{"formula": "monoclinic hafnium dioxide", "sg": "P21/c", "case": "W–O complex (W_Hf–O_i), charge +1, spin 1/2, about C1 symmetry, nucleus: W with 7 O at 1.87 to 2.29 Å, part of the defect, 3.72 Å from the atom with the most spin", "xc": "PBEsol on HSE06 geometries", "remark": "this charge is never the stable one", "spin-up minus spin-down electron count in the atom's Voronoi cell [electrons]": 0.002}
{"formula": "HfO2/SiO2 gate stack on Si(110)", "case": "O atom (bonded to 1 Si at 1.64 Å and 2 Hf at 2.14 to 2.20 Å; 2.4 Å from the defect's centre; 0.6 Å into the amorphous SiO2 from the SiO2/HfO2 interface nearest the channel's upper face) at an O vacancy (charge 0; 1.5 Å into the amorphous HfO2 from the SiO2/HfO2 interface nearest the channel's upper face) in a stack", "xc": "PBEsol ΔSCF on HSE06 geometries", "remark": "atoms' shifts narrowly missed their lab check; one small model of the interface", "O 1s XPS peak shift on the binding-energy scale, measured from the mean position inside the defect-free amorphous SiO2 covering the top of the channel [eV]": -0.20, "initial-state effect on the O 1s core-level shift relative to the mean O 1s line of pristine amorphous SiO2 on the channel's upper face [eV]": 0.50, "final-state contribution to the O 1s core-level shift, referenced to the mean line in the defect-free amorphous SiO2 on the channel's upper face [eV]": -0.70}
{"formula": "beta-trisilicon tetranitride", "case": "C–H complex (C_N–H_i), N site with 3 Si ligands, mean bond length 1.74 Å, net spin moment 1 μB when the charge is -1 and 0 μB when it is -2, metastable geometry at charge -2", "xc": "r²SCAN", "remark": "one charge is never the lowest (negative U); the pair isn't bound at some charges", "mass-weighted atomic displacement between the relaxed -1 and -2 charge states [amu^½ Å]": 2.59, "largest shift in atomic position between the relaxed -1 and -2 charge states [Å]": 0.28}
{"formula": "non-crystalline In–Ga–Zn oxide with [In]:[Ga]:[Zn] = 2:1:2", "case": "Ga atom (bonded to 4 O; 2.69 Å from the defect) at interstitial H (charge +1; as a hydroxyl; nearest metals In at 2.6 Å, Zn at 2.7 Å, In at 2.7 Å, Ga at 2.7 Å and In at 3.0 Å)", "xc": "r²SCAN", "remark": "such values missed their lab check; a learned potential made the glass", "⁷¹Ga NMR quadrupolar coupling parameter C_Q [MHz]": 19.2, "quadrupolar asymmetry parameter η_Q": 0.03}
{"formula": "ruthenium monosilicide (RuSi)", "sg": "Pm-3m", "case": "shear plane (112), shear direction [-1-11], remaining stresses zero", "xc": "PBEsol", "remark": "not checked against measurements; in r2SCAN an instability sets in before the peak", "engineering shear strain γ_m corresponding to the stress maximum [%]": 19.2}
{"formula": "rearranged form of bare monoclinic ZrO2(001), after replacing 0.9 O per nm² by 2 F each", "case": "reaction O(surface) + 2 HF(g) → 2 F(surface) + H2O(g), 1.07 nm² cell", "xc": "HSE06//r2SCAN+rVV10", "remark": "not checked against measurements; a rebuilt layer, which a real surface needn't reach", "average ΔE of reaction over the coverage range from zero to the present coverage [eV]": -2.70}
{"formula": "amorphous In-Ga-Zn oxide (In:Ga:Zn = 1:3:6)", "case": "Ga atom (bonded to 4 O; 3.73 Å from the defect) at an O vacancy holding one H (charge +1; as H on metal; the missing O was bonded to 1 Ga and 3 Zn; nearest metals Ga at 1.7 Å, Zn at 2.0 Å, Zn at 2.1 Å, Zn at 2.6 Å and Zn at 3.4 Å)", "xc": "HSE06 on r2SCAN geometries", "remark": "such values missed their lab check; a learned potential made the glass", "⁷¹Ga NMR quadrupolar coupling parameter C_Q [MHz]": 20.0}
{"formula": "amorphous gallium-zinc oxide (1:2 Ga:Zn)", "case": "O atom (bonded to 1 Ga and 2 Zn; 2.82 Å from the defect) at an O vacancy (charge 0; the missing O was bonded to 1 Ga and 3 Zn; nearest metals Zn at 1.5 Å, Ga at 1.7 Å, Zn at 2.2 Å, Zn at 2.2 Å and Zn at 3.3 Å)", "xc": "HSE06 on r2SCAN geometries", "remark": "such values missed their lab check; a learned potential made the glass", "¹⁷O quadrupole coupling C_Q (eQV_zz/h) [MHz]": 5.08}
{"formula": "amorphous gallium-zinc oxide (1:1 Ga:Zn)", "case": "O atom (bonded to 2 Ga and 1 Zn; 3.10 Å from the defect) at an O vacancy (charge +2; the missing O was bonded to 2 Ga and 1 Zn; nearest metals Ga at 2.7 Å, Ga at 3.2 Å, Ga at 3.3 Å, Zn at 3.4 Å and Ga at 3.5 Å)", "xc": "HSE06 on r2SCAN geometries", "remark": "such values missed their lab check; a learned potential made the glass; includes a lasting rearrangement of the glass", "¹⁷O quadrupole coupling C_Q (eQV_zz/h) [MHz]": 5.76}
{"formula": "pristine Rh(111)", "case": "surface Rh atom (bonded to 9 Rh, and to S of the adsorbate; 0.1 Å above the adsorbate-free surface's top heavy atom; one of 2 alike) beside reacted MeSH (split into CH3S (on Rh) and H (on Rh)), surface coverage 1.01 nm⁻²", "xc": "r2SCAN+rVV10", "remark": "other products may be lower", "Rh-Rh bond length (min) [Å]": 2.62, "d_max(Rh–Rh) [Å]": 2.82, "Rh–S bond length to the adsorbate [Å]": 2.22}
{"formula": "Nb(CH3)3Cl2* → Nb(CH3)2Cl2* + CH3* on H-precovered, Si-terminated NbSi2(10-12) (9.8 H/nm²)", "case": "supercell area of 1.53 nm²", "xc": "harmonic transition-state theory on RPBE//rev-vdW-DF2", "remark": "the layer rearranges into a higher form than its reference, and a lower one may exist; may be too fast, as any rise to the separated fragments isn't counted", "decadic logarithm of the reactive sticking coefficient at 300 °C in the absence of blocking by the layer": -20.6}
{"formula": "lithium diffusion along the CSL heterointerface of Rh(111) and Al-terminated α-phase Al2O3(0001)", "case": "3:1 lattice match, 30° rotation, strains of -2.2% and -2.2% in Al2O3", "xc": "r²SCAN", "remark": "this method missed its lab check; an idealized interface; the cell's two interfaces act on each other across the thin layer", "E_seg relative to the most stable bulk Rh site (negative = bound) [eV]": -0.86}